Simulation summary

* an N dangling bond (backed by two Si) near the interface of Si3N4 on the polar faces of GaN, 3.4 Å into the amorphous Si3N4 from interface 2, the N face, (000-1), of GaN against Si3N4: HSE06 hybrid DFT (remark: one site in one model; this method missed its lab check) vertical transition level relative to the valence band maximum of GaN, q = 0 → -1 2.63 eV, lattice relaxation energy following the vertical 0 → -1 transition 0.92 eV, vertical transition level relative to the valence band maximum of GaN, q = -1 → 0 0.92 eV, lattice relaxation energy following the vertical -1 → 0 transition 0.79 eV, ΔQ = (Σ m_i ΔR_i²)^½ between charge states 0 and -1 1.5 amu^½ Å
* an N vacancy near the interface of SiO2 on the polar faces of GaN, 3.9 Å into the GaN from interface 1, the Ga face, (0001), of GaN against SiO2, at a site bonded to 4 Ga: HSE06 hybrid DFT (remark: one site in one model; this method missed its lab check; includes rebonding) vertical transition level relative to the valence band maximum of GaN, q = 0 → -1 3.77 eV, lattice relaxation energy following the vertical 0 → -1 transition 0.82 eV, vertical transition level relative to the valence band maximum of GaN, q = -1 → 0 2.13 eV, lattice relaxation energy following the vertical -1 → 0 transition 0.81 eV, ΔQ = (Σ m_i ΔR_i²)^½ between charge states 0 and -1 7.1 amu^½ Å
* Ga vacancy near the interface of Al2O3 on GaN(0001), depth 1.6 Å in GaN, interface 2 = N-polar (0001̄) GaN meeting Al₂O₃, 4 N nearest neighbours: HSE06 hybrid DFT (remark: one site in one model; the defect moves or rebonds away from this site; not converged with the cell's size; this method missed its lab check; includes rebonding) vertical transition level relative to the valence band maximum of GaN, q = +4 → +3 1.16 eV, lattice relaxation energy following the vertical +4 → +3 transition 0.72 eV, vertical transition level relative to the valence band maximum of GaN, q = +3 → +4 -0.47 eV, lattice relaxation energy following the vertical +3 → +4 transition 0.91 eV, ΔQ = (Σ m_i ΔR_i²)^½ between charge states +4 and +3 6.0 amu^½ Å